Calculated properties

r2SCANh gives Cd8Ga7P8S8Sc (P1) a net spin moment of 0.00 Bohr magnetons per atom. r2SCAN+rVV10 predicts that HfN3Sc2 (C2/m) has a net spin moment of 0.00 Bohr magnetons per atom. PBEsol predicts that Nb2Se (C2/m) has a net spin moment of 0.00 Bohr magnetons per atom. r2SCAN+rVV10 gives VWSe4 (Pmmn) a net spin moment of 0.00 Bohr magnetons per atom. r2SCAN+rVV10 predicts that La2Mg2Sb3 (R-3m) has a net spin moment of 0.00 Bohr magnetons per atom. r2SCAN predicts that FePTa4 (P4/mcc) (remark: the magnetic order is undecided) has a net spin moment of 0.00 Bohr magnetons per atom. r2SCAN predicts that InGa(BO3)2 (R-3) has a net spin moment of 0.00 Bohr magnetons per atom. r2SCAN+rVV10 predicts that Al2Ba2Li15 (R-3m) has a net spin moment of 0.00 Bohr magnetons per atom. r2SCAN+U predicts that Cu16Gd15LaO48 (R32) (remark: the magnetic order is undecided) has a net spin moment of 0.09 Bohr magnetons per atom. HSE06 predicts that CsS4SiTm (P212121) (remark: 4f moments left out) has a net spin moment of 0.00 Bohr magnetons per atom. r2SCAN+rVV10 predicts that MoTe2 (P21/m) has a net spin moment of 0.00 Bohr magnetons per atom. r2SCAN+rVV10 predicts that BrF2Nd (R-3m) (remark: 4f moments left out) has a net spin moment of 0.00 Bohr magnetons per atom.